At the HSE06 ΔSCF on r2SCAN+rVV10 geometries level, a C atom (in C8H24N4Ta; bonded to 3 H and N; one of 8 alike) of the adsorbed product of the step O-H* + Ta(NMe2)5 → O-Ta(NMe2)4* + HNMe2 on α-cristobalite SiO2(101) with 4.9 single silanols per nm² (coverage 0.61 per nm²) (remark: not checked against measurements; the product may have lower forms) shows a core-level C 1s binding-energy shift (relative to C bonded to 3 H and N in gaseous Ta(NMe2)5) of 0.46 eV.